First-principles data

With HSE06, we obtain for the (110) facet of In3Hf5 (space group P4/mmm, tetragonal) (film 8.7 angstroms in thickness) a near-Fermi-level density of states (DOS, window half-width ≈ 0.2 eV) of 0.837 states/eV per atom. Calculations on the (110) surface of MgPtNiAl (space group F-43m) (4.3 Å film) with PBEsol (remark: doubtful) yield a near-Fermi-level density of states (DOS, window half-width ≈ 0.2 eV) of 0.556 states/eV per atom.